Formula; Space group; System; Functional; Remark; Change in the rigid work of separation per Mn atom (from the pure crystal's) [eV]; Peak traction (in rigid separation, estimated at r2SCAN's peak opening) [GPa]; Relative change in the peak traction (from the pure crystal's, estimated at r2SCAN's peak opening) [%]
copper; Fm-3m; cleavage along a (111) plane doped with Mn at Cu sites, 18.09 Mn per nm² or 1 per primitive cell of the plane, neutral cell, cut between atomic planes 2.06 Å apart; r2SCAN+rVV10 on r2SCAN geometries; not checked against measurements; 0.09; 25.5; 6.1